DFT results

At the HSE06 on r²SCAN+rVV10 geometries level, 6-layer MoS2 in AbA BcB CaC BcB CaC AbA stacking (stacking sequence read from the bottom up, capital letters denote anions) (remark: not checked against measurements) shows a share of the conduction band minimum on layer 5 from the bottom of 0.00 % and a share of the conduction band minimum on layer 6 from the bottom of 0.00 %.